Calculated properties

We ran PBEsol on HSE06 geometries on the O–Li complex (ON–LiGa) in wurtzite gallium nitride (P6_3mc) (charge 0, spin 1/2, about Cs symmetry, nucleus: Ga with 4 N at 1.93 to 1.95 Å, 1.94 Å from the atom with the most spin) (remark: the isotropic part lacks core polarization) and found that its A_iso(⁶⁹Ga) is -68.0 MHz and its axial hyperfine coupling constant b of ⁶⁹Ga (with A∥ = a + 2b) is -1.89 MHz.

We ran DD-PBE0 on HSE06 geometries on the N–Mg complex (NO–MgGa) in monoclinic gallium oxide (charge +3, spin 1/2, on the O site with 3 Ga at a mean 1.91 Å and the Ga site with 6 O at a mean 2.00 Å, about C1 symmetry, nucleus: Ga with 4 O at 1.77 to 1.98 Å, 2.58 Å from the atom with the most spin) (remark: the isotropic part lacks core polarization) and found that its A_iso(⁶⁹Ga) is 74.6 MHz and its axial hyperfine coupling constant b of ⁶⁹Ga (with A∥ = a + 2b) is 6.96 MHz.

When Zr on Ga's site in zinc-blende GaP (F-43m) (charge -1, spin 1, about Td symmetry, nucleus: Ga with 4 P at 2.35 to 2.36 Å, 7.72 Å from the atom with the most spin, mean of 12 alike) is calculated with PBEsol on HSE06 geometries (remark: a mean over unlike nuclei or directions; the isotropic part lacks core polarization), the A_iso(⁶⁹Ga) is 5.28 MHz and the axial hyperfine coupling constant b of ⁶⁹Ga (with A∥ = a + 2b) is 0.18 MHz.